Calculated properties

Compound & Space group & Case & Functional & Remark & Result \\
\hline
amorphous multicomponent oxide with In, Ga and Zn cations in a mole ratio of 2:1:2 & - & Ga atom (bonded to 4 O at 1.81 to 1.86 Å), defect-free, quenched sample 5 & LAK on r2SCAN geometries & such values missed their lab check; a learned potential made the glass & quadrupole coupling C_Q of ⁷¹Ga -11.2 MHz \\
non-crystalline In-Zn oxide of metal composition In:Zn = 5:1 & - & O atom (bonded to 3 In; 3.26 Å from the defect) at two interstitial H from a split H2 (charge 0; as one H on metal and a hydroxyl; the metals nearest to either H are In at 1.8 Å, Zn at 2.3 Å, Zn at 2.4 Å, In at 2.8 Å and In at 2.8 Å) & r²SCAN & not checked against measurements; a learned potential made the glass; with the core hole its sign may differ & initial-state O 1s binding-energy shift (relative to its element's mean in the defect-free film) 0.31 eV; initial-state O 1s binding-energy shift (relative to the same atom without the defect) -0.04 eV \\
hydroxylated m-HfO2(-111) (2.3 terminal OH nm⁻², 2.3 bridging OH nm⁻²) & - & reaction O-H* + O-Hf(OtBu)3* → (O)2Hf(OtBu)2* + tBuOH (later ligand exchange; following O-H* + Hf(OtBu)4 → O-Hf(OtBu)3* + tBuOH; the grafted Hf is bonded to two O of the surface), 1.31 nm² cell & r2SCAN+rVV10 & this method missed its lab check on barriers; a higher saddle may lie on the way; a lower path may exist; may be largely strain; other bonds change too; the saddle may be that of another motion & overall barrier (largest rise from any state to a later one, desorption included) 2.16 eV \\
diamond-cubic Ge & Fd-3m & N on Ge's site next to Sn on Ge's site, in its lowest form at each charge & DD-r2SCAN & - & lowest principal value of the elastic dipole (positive if it expands the crystal) (charge 0) -5.8 eV; middle principal value of the elastic dipole (positive if it expands the crystal) (charge 0) -5.2 eV; highest principal value of the elastic dipole (positive if it expands the crystal) (charge 0) -5.2 eV \\
hydroxylated β-Ga2O3(010), with 5.8 terminal OH and 5.8 bridging OH per nm² & - & C atom (in CH4GaO; bonded to 3 H and Ga) of the adsorbed product of the step O-GaMe2* + H2O → O-GaMe(OH)* + CH4 (earlier: GaMe3 binds at O-H and loses Me as CH4), coverage 0.73 per nm² & HSE06 ΔSCF on r2SCAN+rVV10 geometries & not checked against measurements; the product may have lower forms & core-level C 1s binding-energy shift (relative to C bonded to 3 H and Ga in gaseous GaMe3) -0.10 eV \\
ordered In0.5Al0.5P & P-4m2 & substitutional Cu impurity at the In site (Cu_In), in the growth that favours it most, with chemical potentials relative to the elements of -0.08 eV for Cu and -0.54 eV for In & r2SCAN with HSE06 band edges & the defect may not keep this charge in a larger cell; not checked against measurements & formation energy with Fermi level at valence band top (charge +1) 1.87 eV \\
HfZrO4 & Pc & Mn on Hf's site, polar orthorhombic phase, Hf and Zr in alternate (001) planes, charge -2, spin 5/2, about C1 symmetry, nucleus: O with 2 Zr at 2.11 to 2.19 Å, 1 Mn at 2.17 Å and 1 Hf at 2.18 Å, 2.17 Å from the atom with the most spin & HSE06 & - & net p spin on the atom (in its PAW sphere) 0.014 electrons \\
clean Mo(110) & - & surface Mo atom (bonded to 10 Mo, and to Mo of the adsorbate; level with the adsorbate-free surface's top heavy atom) beside intact adsorbed Mo(NMe2)4, coverage 0.89 per nm² & PBEsol ΔSCF on r2SCAN+rVV10 geometries & its lab check passed, but had no case like this; partly dissociated, with a bond stretched by over 18% & core-level Mo 3d5/2 binding energy (from the Fermi level, calibrated to one measured line) 227.73 eV; core-level Mo 3d5/2 binding-energy shift (relative to the substrate's own line) -0.17 eV \\
interstitial H near the interface of amorphous SiO2 on β-Ga2O3(010) & - & 0.6 Å into the amorphous SiO2 from interface 2, bonded to 1 O at charge +1, bonded to 1 Ga at charge -1 & HSE06 & one site in one model; a metastable level; this method missed its lab check & transition level above valence band of β-Ga2O3 (0/-1) 1.75 eV; transition level below conduction band of β-Ga2O3 (0/-1) 2.44 eV; transition level above valence band of amorphous SiO2 (0/-1) 1.51 eV; transition level below conduction band of amorphous SiO2 (0/-1) 5.97 eV \\
alpha-Al2O3 & - & interstitial Cu paired with a substitutional Ga impurity at the Al site (Cu_i–Ga_Al), charge 0, spin 1/2, about C3 symmetry, nucleus: Al with 6 O at 1.85 to 2.00 Å, 2.79 Å from the atom with the most spin, mean of 3 alike & HSE06 & this charge is never the stable one & quadrupole coupling eQVzz/h of ²⁷Al -3.91 MHz; field-gradient asymmetry η 0.54; net spin on the atom (in its Voronoi cell) -0.001 electrons; net p spin on the atom (in its PAW sphere) -0.001 electrons \\
cation-deficient wurtzite Al0.75Sc0.25N with 2.08% of cation sites vacant to compensate O on 6.25% of anion sites & - & (0001) film at -3% biaxial strain, one quasi-random Al35Sc12N45O3 cell, uniform polarization reversal through the layered hexagonal structure & LDA & - & spontaneous polarization (half the charge switched along c) 130.2 μC/cm² \\
AlN & - & substitutional C impurity at the N site paired with a substitutional B impurity at the Al site (C_N–B_Al), charge 0, spin 1/2, about C1 symmetry & r2SCAN on HSE06 geometries & - & net spin on all the Al atoms 0.14 electrons; net spin on all the B atoms -0.01 electrons; net spin on all the C atoms 0.61 electrons; net spin on all the N atoms 0.26 electrons \\
glassy HfAl2O5 & - & reaction Hf-O + NH3 → Hf-NH2 + H-O of one molecule with one Hf-O bond, at one 1.96 Å bond picked for a low product, with the attacked Hf bonded to 6 O, and the leaving O to 2 Hf at an angle of 139° to the bond & r2SCAN+rVV10 & a learned potential made the glass; other bonds change too & zero-point correction to the energy of the molecule beside the bond before it reacts (relative to the free gas and the empty glass) 0.17 eV; zero-point correction to the reaction energy (from the free gas and the empty glass) 0.13 eV \\
otherwise clean GaN(10-10) & - & reaction H2(g) + Cl* → H* + HCl(g) (exchange with a surface group; the molecule's H atom bonds to the surface group's Cl atom, and the rest of the molecule stays on the surface) at a surface Ga atom, a neighbouring N bears H, 1.32 nm² cell & rev-vdW-DF2//r2SCAN+rVV10 & not checked against measurements; the products lie above the transition state; the saddle covers only part of the step & activation barrier (from the adsorbed state) 0.57 eV; transition-state energy (relative to the separated reactants) 0.44 eV; overall barrier (largest rise from any state to a later one, desorption included) 1.27 eV \\
In-As bond-breaking step in wet etching of InAs (modeled by the In(OH)2(H2O)-AsH2 cluster) by liquid water & - & 2 further explicit waters, in pure water, hydrolysis & ωB97M-V/SMD//B3LYP-D4 & this method missed its lab check; the change with temperature is unreliable; the metal has fewer neighbors than in many solids, so may react far more easily than its film; the metal may hold too few waters; ωB97M-V's barriers on metals are below measured ones & Gibbs energy barrier at 80 °C (largest rise from the reactants or any minimum reached first) 113.6 kJ/mol; log10 of the Eyring rate per bond in s⁻¹ (80 °C, in pure water) -3.9; Gibbs energy barrier at 160 °C (largest rise from the reactants or any minimum reached first) 129.5 kJ/mol; log10 of the Eyring rate per bond in s⁻¹ (160 °C, in pure water) -2.7 \\
HCOOH on Cl-precovered Rh(211) (5.6 Cl/nm²) & - & 1.07 nm² cell & optB88-vdW//rev-vdW-DF2 & the same calculation in rev-vdW-DF2 missed its lab check on clean surfaces & adsorption energy (negative if bound) -0.65 eV; change in adsorption energy from the clean surface (positive if weaker) 0.38 eV \\
non-crystalline In-Ga oxide of metal composition In:Ga = 1:1 & - & O atom (bonded to 1 In and 2 Ga; 2.60 Å from the defect) at an O vacancy holding two H (charge 0; as two H on metals; the missing O was bonded to 2 In and 1 Ga; nearest metals Ga at 1.7 Å, In at 2.2 Å, In at 2.2 Å, In at 3.6 Å and Ga at 3.7 Å) & r²SCAN & not checked against measurements; a learned potential made the glass; with the core hole its sign may differ & initial-state O 1s binding-energy shift (relative to its element's mean in the defect-free film) 0.04 eV; initial-state O 1s binding-energy shift (relative to the same atom without the defect) -0.15 eV \\
a shorted capacitor of polar (Pca21) ZrO2 (111) between Ru(0001) electrodes & - & 6 cation planes thick, hcp Ru strained to fit the film, abrupt single-domain model, polarization counted from cubic fluorite, with 1/2 O added and 1/2 H added for each outermost cation at its top interface, polarized toward the top interface, at the interface that the polarization points toward & r2SCAN+rVV10 & not checked against measurements; the film reconstructed here & areal density of contacts from the film's Zr to the electrode's Ru 28.4 per nm²; shortest length of contacts from the film's Zr to the electrode's Ru 3.09 Å; mean length of contacts from the film's Zr to the electrode's Ru 3.52 Å \\
gaseous TaCl4(NiPr2) & - & name: tetrachloro(diisopropylamido)tantalum & B2GP-PLYP-D3(BJ)//ωB97X-D3(BJ) & not checked against measurements; the ion is at best metastable & adiabatic ionization energy 8.30 eV \\
CH2N(ads) → CH2(ads) + N(ads) on Al-terminated Ni2Al3(10-11) & - & - & rev-vdW-DF2 & a structure isn't fully relaxed & C-N distance in the transition state (breaking bond) 2.39 Å; magnitude of the transition state's imaginary frequency (rigid slab) 248 cm-1; net Bader charge on the adsorbate in the transition state -2.91 e; zero-point correction to the forward barrier -0.11 eV \\
non-crystalline In-Zn oxide of metal composition In:Zn = 1:2 & - & O atom (bonded to 2 In and 2 Zn at 1.96 to 2.34 Å), defect-free, quenched sample 7 & LAK on r2SCAN geometries & such values missed their lab check; a learned potential made the glass & quadrupole coupling C_Q of ¹⁷O -1.16 MHz \\
monoclinic ZrO2 & P21/c & N on O's site next to Y on Zr's site, charge +1, spin 1/2, on the O site with 3 Zr at a mean 2.09 Å, about C1 symmetry, nucleus: Y with 6 O at 2.17 to 2.32 Å and 1 N at 3.02 Å, part of the defect, 3.02 Å from the atom with the most spin & HSE06 & the isotropic part lacks core polarization & isotropic ⁸⁹Y hyperfine coupling a 0.09 MHz; axial ⁸⁹Y hyperfine coupling b (A∥ = a + 2b) -0.09 MHz \\
HfF4(100) & - & ligand transfer F* + Al(CH3)3 → CH3* + AlF(CH3)2, which hands CH3 to a top Hf atom (originally bonded to 6 F; already with 2 CH3 in place of as many F), 1.52 nm² cell & r2SCAN+rVV10 & the ligand ends on another atom; the product has a lower form & zero-point correction to the reaction energy (from the separated reactants to the separated products) 0.03 eV \\
VSi2 & P6222 & diffusion of interstitial F, in the fastest direction, along [001], under 1 bar of F2, as if the solution stayed dilute and no compound formed & PBEsol + harmonic transition-state theory on rescaled r2SCAN geometries and vibrations & not checked against measurements; reaching this path from the most stable site may cost more & log10 of the permeability in atoms/(m s) (100 °C) -8.6; log10 of the permeability in atoms/(m s) (400 °C) 3.2; log10 of the permeability in atoms/(m s) (800 °C) 8.8 \\